Calculated properties

| Crystal | Symmetry | System | Functional | Result |
|---|---|---|---|---|
| Zn2PbGeO6 | R3 | - | DFT-PBE | density ρ 7.356 g/cc; nearest-neighbor distance averaged over all atoms 1.984 Å; lattice parameter along the a axis 5.306 Å; length of lattice vector c 14.07 Å; Pb-site bond length averaged over the 6 nearest neighbours 2.232 Å |
| Zr10AlSi6Sn | P-31m | - | DFT-r2SCAN | density ρ 5.963 g/cc; nearest-neighbor distance averaged over all atoms 2.770 Å; lattice parameter along the a axis 8.318 Å; length of lattice vector c 5.700 Å; Si-site bond length averaged over the 13 nearest neighbours 3.087 Å |
| RuCoNiAl6 | P-3m1 | P-3m1 order with 0% unlike pairs | DFT-PBEsol | density ρ 4.577 g/cc; nearest-neighbor distance averaged over all atoms 2.439 Å; lattice parameter along the a axis 4.020 Å; length of lattice vector c 19.73 Å |
| ordered Hf0.75Zr0.25S2 | P-4m2, no. 115 | - | DFT-PBE | density ρ 5.950 g/cc; nearest-neighbor distance averaged over all atoms 2.534 Å; lattice parameter along the a axis 4.385 Å; length of lattice vector c 12.82 Å; S-site bond length averaged over the 2 nearest neighbours 2.535 Å |
| Cs3LaBr6 | Fm-3m | - | DFT-PBEsol | density ρ 3.482 g/cc; nearest-neighbor distance averaged over all atoms 3.241 Å; lattice parameter along the a axis 12.47 Å; La-site bond length averaged over the 6 nearest neighbours 2.890 Å |
| BiS3 | R3m, no. 160 | - | DFT-PBEsol | density ρ 5.194 g/cc; nearest-neighbor distance averaged over all atoms 2.557 Å; lattice parameter along the a axis 4.066 Å; length of lattice vector c 20.44 Å; S-site bond length averaged over the 6 nearest neighbours 2.934 Å |
| ordered Ge0.5Si0.5O2 | F-43m, no. 216 | - | DFT-PBE | density ρ 2.374 g/cc; nearest-neighbor distance averaged over all atoms 1.635 Å; lattice parameter along the a axis 7.724 Å; Ge-site bond length averaged over the 4 nearest neighbours 1.728 Å |
| CoTi | P-3m1, no. 164 | - | DFT-PBEsol | density ρ 6.678 g/cc; nearest-neighbor distance averaged over all atoms 2.528 Å; lattice parameter along the a axis 2.682 Å; length of lattice vector c 12.79 Å; Ti-site bond length averaged over the 12 nearest neighbours 2.735 Å |